Relaxed structures from a DFT study of Ru(acac)3 adsorbed on Al-terminated RuAl(100) precovered with 14.9 Al per nm²

They can include metastable forms and reference structures, such as a clean host or a free molecule. Learned potentials proposed many of the starting structures, and made any amorphous part.

A slab (Al96C15H21O6Ru55), relaxed in rev-vdW-DF2 with the first 72 atoms held:
193
Lattice="12.6974 0 0 0 12.6974 0 0 0 32.5" pbc="T T F"
Al 0 0 6
Al 4.233 0 6
Al 8.465 0 6
Al 2.116 2.116 6
Al 6.349 2.116 6
Al 10.581 2.116 6
Al 0 4.233 6
Al 4.233 4.233 6
Al 8.465 4.233 6
Al 2.116 6.349 6
Al 6.349 6.349 6
Al 10.581 6.349 6
Al 0 8.465 6
Al 4.233 8.465 6
Al 8.465 8.465 6
Al 2.116 10.581 6
Al 6.349 10.581 6
Al 10.581 10.581 6
Ru 2.116 0 7.496
Ru 6.349 0 7.496
Ru 10.581 0 7.496
Ru 0 2.116 7.496
Ru 4.233 2.116 7.496
Ru 8.465 2.116 7.496
Ru 2.116 4.233 7.496
Ru 6.349 4.233 7.496
Ru 10.581 4.233 7.496
Ru 0 6.349 7.496
Ru 4.233 6.349 7.496
Ru 8.465 6.349 7.496
Ru 2.116 8.465 7.496
Ru 6.349 8.465 7.496
Ru 10.581 8.465 7.496
Ru 0 10.581 7.496
Ru 4.233 10.581 7.496
Ru 8.465 10.581 7.496
Al 0 0 8.993
Al 4.233 0 8.993
Al 8.465 0 8.993
Al 2.116 2.116 8.993
Al 6.349 2.116 8.993
Al 10.581 2.116 8.993
Al 0 4.233 8.993
Al 4.233 4.233 8.993
Al 8.465 4.233 8.993
Al 2.116 6.349 8.993
Al 6.349 6.349 8.993
Al 10.581 6.349 8.993
Al 0 8.465 8.993
Al 4.233 8.465 8.993
Al 8.465 8.465 8.993
Al 2.116 10.581 8.993
Al 6.349 10.581 8.993
Al 10.581 10.581 8.993
Ru 2.116 0 10.489
Ru 6.349 0 10.489
Ru 10.581 0 10.489
Ru 0 2.116 10.489
Ru 4.233 2.116 10.489
Ru 8.465 2.116 10.489
Ru 2.116 4.233 10.489
Ru 6.349 4.233 10.489
Ru 10.581 4.233 10.489
Ru 0 6.349 10.489
Ru 4.233 6.349 10.489
Ru 8.465 6.349 10.489
Ru 2.116 8.465 10.489
Ru 6.349 8.465 10.489
Ru 10.581 8.465 10.489
Ru 0 10.581 10.489
Ru 4.233 10.581 10.489
Ru 8.465 10.581 10.489
Al 4.214 0.008 11.928
Al 6.34 2.129 11.922
Al 8.452 4.254 11.933
Al 10.561 6.369 11.938
Al 12.677 8.485 11.934
Al 2.099 10.593 11.931
Al 6.374 10.557 11.949
Al 8.49 12.68 11.948
Al 12.69 0.006 11.981
Al 2.094 2.127 11.984
Al 10.597 2.094 11.953
Al 0.031 4.202 11.959
Al 4.201 4.261 11.99
Al 2.16 6.306 11.969
Al 6.343 6.372 11.988
Al 4.264 8.432 11.961
Al 8.459 8.467 11.989
Al 10.577 10.587 11.98
Ru 6.345 0.023 13.427
Ru 8.438 2.133 13.45
Ru 10.556 4.237 13.432
Ru 0.014 6.343 13.415
Ru 2.121 8.454 13.418
Ru 4.23 10.597 13.434
Ru 4.227 2.122 13.464
Ru 6.334 4.236 13.461
Ru 10.581 8.471 13.546
Ru 12.692 10.585 13.544
Ru 2.114 12.684 13.537
Ru 0.008 2.106 13.579
Ru 8.472 6.35 13.581
Ru 6.36 8.456 13.602
Ru 8.48 10.576 13.584
Ru 10.59 12.695 13.587
Ru 2.141 4.204 13.73
Ru 4.264 6.323 13.7
Al 8.413 0.064 14.738
Al 10.511 2.173 14.744
Al 10.656 6.316 14.749
Al 0.047 8.42 14.742
Al 2.149 10.516 14.738
Al 6.303 10.656 14.721
Al 4.275 0.011 14.754
Al 6.33 2.125 14.777
Al 8.433 4.19 14.777
Al 12.584 4.283 14.751
Al 2.05 6.425 14.797
Al 4.176 8.55 14.758
Al 2.169 2.019 14.906
Al 6.425 6.278 14.917
Al 8.489 8.461 14.918
Al 10.604 10.572 14.909
Al 0.014 12.683 14.909
Al 4.336 4.13 14.966
Al 1.859 4.245 16.497
Al 4.225 6.521 16.517
Al 10.413 0.178 16.616
Al 12.469 2.246 16.59
Al 8.729 6.204 16.645
Al 10.775 8.31 16.64
Al 6.206 8.741 16.601
Al 4.232 10.605 16.631
Al 8.341 10.74 16.583
Al 2.245 12.453 16.602
Al 6.377 12.66 16.576
Al 8.394 2.149 16.668
Al 10.554 4.218 16.682
Al 0.015 6.345 16.719
Al 2.135 8.422 16.718
Al 0.186 10.386 16.663
Al 4.405 1.813 16.905
Al 6.303 3.996 16.967
Al 1.987 1.981 18.08
Al 6.556 6.617 18.081
Al 8.519 8.536 18.113
Al 10.601 10.601 18.131
Al 12.685 12.688 18.104
Al 3.69 4.553 18.271
O 5.449 4.155 18.797
H 8.631 0.612 19.243
O 6.272 1.604 19.422
Ru 4.379 2.256 19.402
H 8.054 4.179 19.404
C 6.154 5.235 19.599
O 3.157 5.576 19.621
C 6.548 0.386 19.743
O 2.345 2.797 19.731
H 2.558 10.808 19.655
O 3.523 0.501 19.917
C 5.621 12.033 19.916
C 8.005 0.134 20.015
C 4.222 12.118 20.015
H 0.209 4.307 20.144
H 6.052 11.047 20.092
H 8.239 11.76 20.059
C 7.415 4.623 20.186
H 4.019 9.973 20.279
C 3.415 10.887 20.343
H 12.492 2.596 20.361
C 5.294 5.86 20.634
C 3.948 6.042 20.603
H 8.001 5.405 20.695
C 0.346 3.439 20.813
C 1.802 3.114 20.898
H 7.155 3.836 20.914
H 8.271 0.596 20.98
H 2.677 7.658 21.182
H 3.005 10.977 21.362
O 4.764 2.543 21.505
H 5.841 6.28 21.482
C 3.2 6.808 21.652
H 12.618 3.668 21.796
C 2.513 3.2 22.074
H 2.426 6.174 22.114
C 3.905 2.969 22.325
H 3.868 7.19 22.435
H 1.932 3.524 22.938
C 4.412 3.305 23.708
H 4.647 4.382 23.739
H 5.333 2.748 23.913
H 3.662 3.101 24.484

A slab (Al96Ru54), relaxed in rev-vdW-DF2 with the first 72 atoms held:
150
Lattice="12.6974 0 0 0 12.6974 0 0 0 32.5" pbc="T T F"
Al 0 0 6
Al 4.233 0 6
Al 8.465 0 6
Al 2.116 2.116 6
Al 6.349 2.116 6
Al 10.581 2.116 6
Al 0 4.233 6
Al 4.233 4.233 6
Al 8.465 4.233 6
Al 2.116 6.349 6
Al 6.349 6.349 6
Al 10.581 6.349 6
Al 0 8.465 6
Al 4.233 8.465 6
Al 8.465 8.465 6
Al 2.116 10.581 6
Al 6.349 10.581 6
Al 10.581 10.581 6
Ru 2.116 0 7.496
Ru 6.349 0 7.496
Ru 10.581 0 7.496
Ru 0 2.116 7.496
Ru 4.233 2.116 7.496
Ru 8.465 2.116 7.496
Ru 2.116 4.233 7.496
Ru 6.349 4.233 7.496
Ru 10.581 4.233 7.496
Ru 0 6.349 7.496
Ru 4.233 6.349 7.496
Ru 8.465 6.349 7.496
Ru 2.116 8.465 7.496
Ru 6.349 8.465 7.496
Ru 10.581 8.465 7.496
Ru 0 10.581 7.496
Ru 4.233 10.581 7.496
Ru 8.465 10.581 7.496
Al 0 0 8.993
Al 4.233 0 8.993
Al 8.465 0 8.993
Al 2.116 2.116 8.993
Al 6.349 2.116 8.993
Al 10.581 2.116 8.993
Al 0 4.233 8.993
Al 4.233 4.233 8.993
Al 8.465 4.233 8.993
Al 2.116 6.349 8.993
Al 6.349 6.349 8.993
Al 10.581 6.349 8.993
Al 0 8.465 8.993
Al 4.233 8.465 8.993
Al 8.465 8.465 8.993
Al 2.116 10.581 8.993
Al 6.349 10.581 8.993
Al 10.581 10.581 8.993
Ru 2.116 0 10.489
Ru 6.349 0 10.489
Ru 10.581 0 10.489
Ru 0 2.116 10.489
Ru 4.233 2.116 10.489
Ru 8.465 2.116 10.489
Ru 2.116 4.233 10.489
Ru 6.349 4.233 10.489
Ru 10.581 4.233 10.489
Ru 0 6.349 10.489
Ru 4.233 6.349 10.489
Ru 8.465 6.349 10.489
Ru 2.116 8.465 10.489
Ru 6.349 8.465 10.489
Ru 10.581 8.465 10.489
Ru 0 10.581 10.489
Ru 4.233 10.581 10.489
Ru 8.465 10.581 10.489
Al 4.213 0.019 11.945
Al 6.329 2.135 11.945
Al 10.599 2.098 11.945
Al 0.018 4.214 11.945
Al 8.445 4.252 11.945
Al 2.134 6.33 11.945
Al 10.561 6.368 11.945
Al 4.25 8.447 11.945
Al 12.678 8.484 11.945
Al 2.097 10.6 11.945
Al 6.367 10.563 11.945
Al 8.483 12.679 11.945
Al -0.001 0 11.981
Al 2.116 2.117 11.981
Al 4.232 4.233 11.981
Al 6.348 6.349 11.981
Al 8.464 8.465 11.981
Al 10.581 10.582 11.981
Ru 6.347 0.002 13.44
Ru 8.463 2.117 13.441
Ru 10.579 4.233 13.44
Ru 12.695 6.35 13.439
Ru 2.115 8.466 13.44
Ru 4.231 10.583 13.44
Ru 2.107 0.009 13.56
Ru 0.005 2.11 13.56
Ru 4.223 2.125 13.562
Ru 2.121 4.226 13.562
Ru 6.339 4.241 13.562
Ru 4.238 6.343 13.562
Ru 8.456 6.357 13.562
Ru 6.354 8.459 13.562
Ru 10.572 8.473 13.56
Ru 8.47 10.575 13.56
Ru 12.689 10.589 13.563
Ru 10.586 12.691 13.563
Al 8.422 0.042 14.763
Al 6.388 2.076 14.763
Al 10.539 2.159 14.763
Al 8.505 4.192 14.763
Al 12.654 4.274 14.763
Al 10.621 6.308 14.763
Al 2.073 6.391 14.763
Al 0.039 8.424 14.763
Al 4.19 8.508 14.763
Al 2.157 10.542 14.763
Al 6.306 10.624 14.763
Al 4.272 12.657 14.763
Al -0.001 0.002 14.911
Al 2.114 2.117 14.911
Al 4.231 4.234 14.911
Al 6.347 6.35 14.911
Al 8.463 8.466 14.911
Al 10.579 10.582 14.91
Al 6.347 0.001 16.68
Al 10.423 0.158 16.652
Al 4.388 1.96 16.653
Al 8.463 2.116 16.679
Al 12.54 2.274 16.656
Al 6.505 4.076 16.652
Al 10.579 4.233 16.68
Al 1.959 4.39 16.653
Al 8.62 6.192 16.654
Al 12.696 6.349 16.68
Al 4.074 6.507 16.652
Al 10.736 8.309 16.655
Al 2.115 8.467 16.679
Al 6.19 8.623 16.654
Al 0.155 10.426 16.651
Al 4.232 10.582 16.681
Al 8.307 10.738 16.655
Al 2.273 12.542 16.656
Al 12.695 -0.001 18.159
Al 2.117 2.119 18.161
Al 4.233 4.234 18.158
Al 6.346 6.349 18.158
Al 8.462 8.464 18.161
Al 10.581 10.583 18.159
